Computed values

At the rev-vdW-DF2//r2SCAN+rVV10 level, the reaction O-Si(NMe2)3* + H2O → O-Si(NMe2)2(OH)* + HNMe2 (co-reactant's ligand exchange; following O-H* + Si(NMe2)4 → O-Si(NMe2)3* + HNMe2; the grafted Si is bonded to one O of the surface) on α-cristobalite SiO2(101) with a single-silanol density of 4.9 nm⁻² (1.63 nm² supercell) (remark: not checked against measurements) shows a reactant E_ad (negative for exothermic adsorption) of -0.67 eV, a reaction energy after byproduct desorption, relative to the separated reactants of -0.28 eV, an E_rxn at the preferred site among those considered (non-interacting reactants to non-interacting products) of -0.53 eV, a net energy change for adsorption plus surface reaction, starting from separated reactants and excluding product desorption of -0.66 eV and a ΔE_des (gaseous product) of 0.39 eV. According to rev-vdW-DF2//r2SCAN+rVV10, the reaction SiH2Cl2(g) → SiHCl2* + H* (dissociative adsorption) at the two atoms of one dimer (bare Si and bare Si) on clean Si(001)-2×1, strained by +1.5% in its plane (2.44 nm² cell) (remark: not checked against measurements) has a pre-reaction adsorption energy, negative when bound of -0.50 eV. At the r2SCAN+rVV10 level, the etch step (*Ge)2(*GeI)GeI + HCl(g) → (*Ge)2GeICl + *GeHI (HCl breaking the Ge-Ge dimer bond) on I-terminated Ge(100)-(2×1) (one I per dimer atom) (1.28 nm² surface cell) (remark: not checked against measurements) shows an initial-state adsorption energy E_ad (negative for binding) of -0.21 eV and a reaction energy from separated reactants to product of 1.04 eV.